First-principles data

Crystal  Symmetry  Case  Method  Remark  Result
InF3 bulk  R-3c  etch reaction InF3(s) + 2 HBr(g) → InFBr2(g) + 2 HF(g)  RPBE//r2SCAN+rVV10  only r2SCAN+rVV10 has a lab check's verdict  overall reaction energy per atom removed 0.35 eV
Si27C18O45H54 model of organosilicate glass (SiCOH) with a methyl-to-silicon ratio of 2:3  -  one CH4 molecule, saddle point at one cell's diffusion bottleneck, centred 1.69 Å from the closest atom of the pristine glass, with a shortest contact of 2.03 Å (H–H)  r2SCAN+rVV10  the glass is a bond-switching model  Bader charge of the molecule 0.00 e; longest bond length in the molecule 1.092 Å; largest displacement of an atom of the glass 1.22 Å; strain energy of the glass 0.58 eV
C adsorbed on free-standing single-layer h-BN  -  -  r2SCAN+rVV10  not checked against measurements  formation energy when neutral (from graphite) 6.63 eV
the gas-phase dissociative ionization e⁻ + YHCl2 → YHCl⁺ + Cl + 2 e⁻  -  -  CCSD(T)//ωB97X-D3(BJ)  not checked against measurements  thermochemical threshold energy at 0 K 11.80 eV
a-TiO2 slab with 4.1 surface OH per nm²  -  bis(ethylcyclopentadienyl)ruthenium adsorbed on a full inhibitor layer of bis(dimethylamino)dimethylsilane (bound by SiMe2(NMe2)2 + H* → SiC4H12N* + C2H7N; 2.0 per nm²), simulation cell cross-section 1.46 nm²  HSE06-D3(BJ)//r2SCAN+rVV10  not checked against measurements; one patch of a glass that a learned potential made  molecular adsorption energy (negative if bound) -0.89 eV
gaseous CH3CHF  -  name: 1-fluoroethyl radical  binary-encounter-Bethe (BEB) theory on Hartree-Fock orbitals with an ωB97M-V threshold  not checked against measurements  electron-impact ionization rate coefficient (Maxwellian electrons, kT = 2 eV) 1.5e-16 m³/s; electron-impact ionization rate coefficient (Maxwellian electrons, kT = 3 eV) 9.6e-16 m³/s; electron-impact ionization rate coefficient (Maxwellian electrons, kT = 5 eV) 5.9e-15 m³/s; electron-impact ionization rate coefficient (Maxwellian electrons, kT = 10 eV) 3.3e-14 m³/s
intermediate IM1 of aqueous-phase Si–N cleavage by H3PO4 in the Si3N4 model cluster Si(NH2)3-NHSi(OH)3  -  3 further explicit waters, etchant at 1 mol/L, associative path; at this point: adduct  ωB97M-V/SMD//B3LYP-D4  -  Si-N Wiberg bond order (bond to the leaving group) 0.75; intrinsic atomic orbital charge on the central Si 1.74 e; intrinsic atomic orbital charge on the leaving N -1.21 e; Si-O Wiberg bond order (new bond) 0.62
gallium monophosphide  #216  slip by 1/6[11-2] on the (111) plane, glide set, εzz = +3% with z normal to the slip plane, energies as enthalpies at the resulting constant σzz  r²SCAN  not checked against measurements  unstable stacking fault energy (relaxed only along the normal) 1322 mJ/m²; fraction of the slip at the energy's maximum (relaxed only along the normal) 0.5; greatest restoring stress (relaxed only along the normal) 19.64 GPa; fault energy after the whole slip (relaxed only along the normal) 31.7 mJ/m²
the reaction Al(CH3)2* + TiF4* → Al(CH3)2F* + TiF3* on Al-terminated Al3Ti(110)  -  -  optB88-vdW//rev-vdW-DF2  this method puts whole depositions too far uphill  reaction energy (each species adsorbed separately) 0.46 eV
Fe-doped polar orthorhombic ZrO2 (Pca2₁) with Fe on 6.25% of cation sites and charge-compensating vacancies on 1.56% of O sites  -  fully relaxed (zero stress), one Zr30Fe2O63 SQS realization, single ferroelectric domain, Voigt axes 1 ∥ long lattice vector and 3 ∥ P counted from fluorite  GGA-PBEsol  not checked against measurements  piezoelectric constant e33 -1.24 C/m²; piezoelectric constant e31 -1.36 C/m²; piezoelectric constant e32 -1.71 C/m²; piezoelectric constant e15 -0.20 C/m²; piezoelectric constant e24 0.85 C/m²
the reaction Ni(iPr-amd)2* → Ni(CH3CH(CH3)NC(CH2)NCH(CH3)CH3)(iPr-amd)* + H* on Si-terminated NiSi2(111)  -  iPr-amd: N,N'-diisopropylacetamidinate  RPBE//rev-vdW-DF2  this method puts whole depositions too far uphill  reaction energy (each species adsorbed separately) -0.02 eV
Zn atom inserted into amorphous Al3O3N  -  averaged over the lowest-energy site in each cell  r²SCAN  not checked against measurements; a learned potential made the glass  transition level above valence band (+2/0) 2.29 eV
bare Ti(0001) surface  -  etch step HCl(g) → Cl (on 3 Ti) + H (on 3 Ti) (HCl breaking its H-Cl bond), 1.19 nm^2 surface supercell  r2SCAN+rVV10  not checked against measurements; no saddle was found; r2SCAN+rVV10's magnetism here may be an artefact  activation barrier (from the start of the path) 0.00 eV
OH-functionalized silicon (111) with a single Si-OH bond at each outermost atom  -  etch step (*Si)3Si(OH) + HBr(g) → (*Si)3SiBr + H2O(g) (HBr replacing OH), supercell cross-section 1.15 nm²  transition-state theory on HSE06-D3(BJ)//r2SCAN+rVV10 with a CCSD(T) cluster correction  r2SCAN+rVV10 missed its lab check on barriers; a higher saddle may lie on the way; the saddle covers only a later part of the step  log10 of the rate of crossing the barrier in s⁻¹ (from the gas at 1 Torr, per free site, 25 °C) -3.1; log10 of the rate of crossing the barrier in s⁻¹ (from the gas at 1 Torr, per free site, 250 °C) -1.2; log10 of the rate of crossing the barrier in s⁻¹ (from the gas at 1 Torr, per free site, 600 °C) -0.2; log10 of the rate constant of crossing the barrier in s⁻¹ (from the start of the path, 25 °C) 1.4; log10 of the rate constant of crossing the barrier in s⁻¹ (from the start of the path, 250 °C) 6.1; log10 of the rate constant of crossing the barrier in s⁻¹ (from the start of the path, 600 °C) 8.6
clean Si0.75Ge0.25(001)-2×1  -  reaction GeH4(g) → GeH3* + H* (dissociative adsorption) at the two atoms of one dimer (bare Si and bare Si), 2.41 nm² cell  transition-state theory on r2SCAN+rVV10  this method missed its lab check on barriers; one random arrangement of the alloy  log10 of the rate constant of crossing the barrier in s⁻¹ (from the adsorbed state, 800 °C) 10.2; log10 of the rate constant of crossing the barrier in s⁻¹ (from the adsorbed state, 1000 °C) 10.6
a free-standing (001) film of 6 cation layers cut from polar orthorhombic (Pca21) Hf0.5Zr0.5O2  -  polar axis c, Hf and Zr in alternate planes, 1×2 cell, with 2 × (OH⁻ added on the positive face and H⁺ added on the negative face), doped with 2 N for O and 1 O vacancy per 53 Å² cell, dopants in the middle layers  r2SCAN+rVV10  not checked against measurements; includes the doped film's leaving its phase; sensitive to the arrangement of H; the k-mesh can miss a band edge  ionisation energy (polarization's positive face) 5.73 eV; ionisation energy (polarization's negative face) 6.60 eV; electron affinity (polarization's positive face) 2.66 eV; electron affinity (polarization's negative face) 3.52 eV; calculated band gap (counting any surface states) 3.1 eV
clean (100) surface of TiN  -  reaction pyrrole → C4H4N* + H* (by C-H scission, with the H going to the surface's N), 1.16 nm² slab cell, gas phase at 10 Pa  transition-state theory on r2SCAN+rVV10  this method missed its lab check on sticking probabilities; its electronic state is in doubt; with estimated vibrations  log10 of the prefactor of the reaction from the adsorbed state in s⁻¹ (250 °C) 12.5; log10 of the rate constant of the reaction from the adsorbed state in s⁻¹ (250 °C) 1.7
near-interface oxygen vacancy in a-SiO2/a-InGaZnO4, structural model 2  -  2.3 Å into the amorphous InGaZnO4 from interface 1, total charge 0, reaction: the O vacancy + H2 → 2 H on its cations  r2SCAN+rVV10  one path at one site in one model; not checked against measurements  forward barrier 0.86 eV; reverse barrier 1.61 eV; reaction energy (final less initial state) -0.75 eV
CsCl-type RhAl(110) with one Si adatom per surface cell  -  A = 100 Å² per surface cell  r²SCAN  not checked against measurements; a wider cell would probably scatter more  fraction of reflected electrons that keep their in-plane wavevector 0.81; fraction of electrons reflected into another band 0.15
β-gallium sesquioxide  #12  interstitial hydrogen atom paired with aluminum incorporated on the gallium sublattice, +1 charge state, 6-fold coordinated Ga site, Cs symmetry  RPBE at r2SCAN's lattice  -  bond length H-O (at the defect) 0.980 Å; distance H···O (to the nearest acceptor that the defect's H faces) 2.132 Å; mean distance from Al to 3 O neighbours (for the defect's Al) 1.889 Å
Ni(CO)/NiSi(010) (Ni/Si-terminated, axis convention b < a < c)  -  -  optB88-vdW//rev-vdW-DF2  the same calculation in rev-vdW-DF2 missed its lab check  formation energy (against Ni(s), CH4(g), H2O(g) and H2(g)) 0.59 eV
CHFBr⁻(g) → CHBr⁻(g) + F(g)  -  -  ωB97M-V//ωB97X-D3(BJ)  not checked against measurements  dissociation energy at 0 K 4.79 eV
CHC(O)CHO adsorbed on Cu(111)  -  -  rev-vdW-DF2  -  shortest bond from adsorbate C to surface Cu 2.03 Å; shortest bond from adsorbate O to surface Cu 1.97 Å; longest C-H bond length within the adsorbate 1.12 Å; longest C-C bond length within the adsorbate 1.52 Å; longest C-O bond length within the adsorbate 1.29 Å
Hf0.5Zr0.5O2:Ga (12.5 cat%) in the monoclinic P21/c phase with compensating V_O on 3.12% of sites  -  σ = 0, single SQS configuration, Hf14Zr14Ga4O62  r²SCAN  -  mean static permittivity (at fixed strain) 18.3; lowest principal static permittivity (at fixed strain) 16.0; middle principal static permittivity (at fixed strain) 18.5; highest principal static permittivity (at fixed strain) 20.3
the gas-phase dissociative ionization e⁻ + AlMe2(CH2Ph) → AlMe2 + CH2Ph⁺ + 2 e⁻  -  -  PBE0-D3(BJ)//ωB97X-D3(BJ)  not checked against measurements  thermochemical threshold energy at 0 K 10.16 eV
AlH2I* → AlHI* + H* on Al/Sc-terminated Al3Sc(111)  -  -  rev-vdW-DF2  this method puts whole depositions too far uphill  reaction energy (each species adsorbed separately) -0.39 eV
AlHF2* → AlHF* + F* on Al/Ir-terminated IrAl(110)  -  -  RPBE//rev-vdW-DF2  a bond is so stretched that an adsorbate may be little more than its pieces; the saddle has no imaginary mode on a rigid slab  activation barrier from the adsorbed reactant 1.20 eV
the reaction Co(CH2CHCH)(CO)3* → Co(CO)3* + CH2CHCH* on Co/Si-terminated CoSi(100)  -  -  harmonic transition-state theory on optB88-vdW//rev-vdW-DF2  the same calculation in rev-vdW-DF2 missed its lab check on barriers; no saddle, as the path falls straight to the products  log10 of the backward rate constant in s⁻¹ (300 °C, per site at unit coverages) 4.3
a-In-Ga-O (cation ratio In:Ga = 1:1)  -  O atom (bonded to 1 In and 2 Ga; 3.85 Å from the defect) at interstitial H (charge -1; as a hydroxyl; nearest metals In at 2.4 Å, In at 2.5 Å, Ga at 2.8 Å, In at 2.9 Å and In at 3.0 Å)  HSE06 on r2SCAN geometries  such values missed their lab check; a learned potential made the glass; it may ionize in a larger cell; metals trap two of the electrons, and in HSE06 such forms are almost never as stable as charge +1; includes a lasting rearrangement of the glass  quadrupole coupling C_Q of ¹⁷O 4.20 MHz
wurtzite Al0.75Sc0.25N with Lu on 2.08% of the cation sites  -  stress-free, one quasi-random Al35Sc12LuN48 cell  GGA-PBEsol  -  longitudinal sound speed along c at open circuit 8.71 km/s
gaseous BMe2(O2CH)  -  name: (formato)dimethylborane  ωB97M-V//ωB97X-D3(BJ)  the ion is at best metastable  C 2p share of the extra electron's orbital in the relaxed anion 51 %; O 2p share of the extra electron's orbital in the relaxed anion 33 %; C 2s share of the extra electron's orbital in the relaxed anion 7 %; H 1s share of the extra electron's orbital in the relaxed anion 5 %; root-mean-square radius of the extra electron's orbital in the relaxed anion 1.6 Å
vanadium disilicide  #180  unsupported Ø 0.79 nm nanowire with [2-1-10] axial orientation, made, 18 atoms per unit cell, composition V6Si12, T = 300 K, transport along the wire axis  PBEsol on rescaled r2SCAN geometries  not checked against measurements; partly reconstructed from the ideal cut; functionals differ widely on its moments; very sensitive to the Fermi level  ballistic conductance 2.80 G₀; ballistic conductance per cross-sectional area 0.438 ×10¹⁵ S/m²; ratio to the bulk's ballistic conductance per area 1.02; ratio to the bulk's conductivity (at the same constant relaxation time) 1.40